First-principles data

When an O atom (bonded to 1 In, 1 Ga and 1 Zn; 3.00 Å from the defect) at an O vacancy (charge +2; the missing O was bonded to 1 In, 1 Ga and 2 Zn; nearest metals In at 2.3 Å, Zn at 2.4 Å, Zn at 2.5 Å, Ga at 2.8 Å and Zn at 3.4 Å) in amorphous InGaZnO4 of low density (5.24 g/cm³) is calculated with DFT-r2SCAN (remark: not checked against measurements; a learned potential made the glass; without the cell's charged background, about 0.2 eV higher per unit of positive charge; with the core hole its sign may differ), the initial-state contribution to the O 1s binding energy shift from the average over O atoms in the defect-free film is 0.32 eV and the initial-state contribution to the O 1s binding energy shift, referenced to the same atom with no defect present is 0.46 eV.